Calculated properties

Formula  Symmetry  Method  Result
cubic Cs₂LiScAt₆  Fm3̄m  r²SCAN+SOC  spin-splitting energy ΔE (VB) 0.00 meV; α (VB spin splitting) 0.00 eV Å; conduction-band spin splitting 0.00 meV; SOC-induced spin-splitting parameter α (conduction band) 0.00 eV Å
monoclinic C₉H₉BrO  P2₁/c  r²SCAN+SOC  spin-splitting energy ΔE (VB) 0.00 meV; α (VB spin splitting) 0.00 eV Å; conduction-band spin splitting 0.00 meV; SOC-induced spin-splitting parameter α (conduction band) 0.00 eV Å
Cs2Rb3InCl6  C2/m  r²SCAN+SOC  spin-splitting energy ΔE (VB) 0.00 meV; α (VB spin splitting) 0.00 eV Å; conduction-band spin splitting 0.00 meV; SOC-induced spin-splitting parameter α (conduction band) 0.00 eV Å
triclinic C₅H₉N₃S  P1̄  r²SCAN+SOC  spin-splitting energy ΔE (VB) 0.00 meV; α (VB spin splitting) 0.00 eV Å; conduction-band spin splitting 0.00 meV; SOC-induced spin-splitting parameter α (conduction band) 0.00 eV Å
K2YAcTe4  P2/m  r²SCAN+SOC  spin-splitting energy ΔE (VB) 0.00 meV; α (VB spin splitting) 0.00 eV Å; conduction-band spin splitting 0.00 meV; SOC-induced spin-splitting parameter α (conduction band) 0.00 eV Å
BiMgVO5  P21/c  r²SCAN+SOC  spin-splitting energy ΔE (VB) 0.00 meV; α (VB spin splitting) 0.00 eV Å; conduction-band spin splitting 0.00 meV; SOC-induced spin-splitting parameter α (conduction band) 0.00 eV Å
Pb3O2I2  Pnma  r²SCAN+SOC  spin-splitting energy ΔE (VB) 0.00 meV; α (VB spin splitting) 0.00 eV Å; conduction-band spin splitting 0.00 meV; SOC-induced spin-splitting parameter α (conduction band) 0.00 eV Å
cubic vanadium iridium silicide (VIrSi)  F4̄3m  r²SCAN+SOC  spin-splitting energy ΔE (VB) 0.00 meV; conduction-band spin splitting 0.00 meV
orthorhombic LiVO₂(TeO₃)  P2₁2₁2₁  r²SCAN+SOC  spin-splitting energy ΔE (VB) 0.00 meV; conduction-band spin splitting 17 meV
monoclinic MgGeSe₃  P2₁/m  r²SCAN+SOC  spin-splitting energy ΔE (VB) 0.00 meV; α (VB spin splitting) 0.00 eV Å; conduction-band spin splitting 0.00 meV; SOC-induced spin-splitting parameter α (conduction band) 0.00 eV Å
trigonal Ra₃As₂S₈  P3̄m1  r²SCAN+SOC  spin-splitting energy ΔE (VB) 0.00 meV; α (VB spin splitting) 0.00 eV Å; conduction-band spin splitting 0.00 meV; SOC-induced spin-splitting parameter α (conduction band) 0.00 eV Å
SrCdGeSe4  Ama2  r²SCAN+SOC  spin-splitting energy ΔE (VB) 0.00 meV; α (VB spin splitting) 0.10 eV Å; conduction-band spin splitting 0.00 meV
monoclinic radium lanthanum bromide (RaLaBr₅)  C2/c  r²SCAN+SOC  spin-splitting energy ΔE (VB) 0.00 meV; α (VB spin splitting) 0.00 eV Å; conduction-band spin splitting 0.00 meV; SOC-induced spin-splitting parameter α (conduction band) 0.00 eV Å
triclinic RbGaSi₃O₈  P1̄  r²SCAN+SOC  spin-splitting energy ΔE (VB) 0.00 meV; α (VB spin splitting) 0.00 eV Å; conduction-band spin splitting 0.00 meV; SOC-induced spin-splitting parameter α (conduction band) 0.00 eV Å
SrAl4Se7  Pmn21  r²SCAN+SOC  spin-splitting energy ΔE (VB) 25 meV; conduction-band spin splitting 0.00 meV
orthorhombic Cu₂SiSe₂S  Cmc2₁  r²SCAN+SOC  spin-splitting energy ΔE (VB) 13 meV; conduction-band spin splitting 2 meV; SOC-induced spin-splitting parameter α (conduction band) 0.16 eV Å